DFT results

InAl7N8 (space group Cm), interstitial Au, an ordered alloy
functional: DFT-r2SCAN
Bader charge of the Au atom (defect charge +1): -0.26 e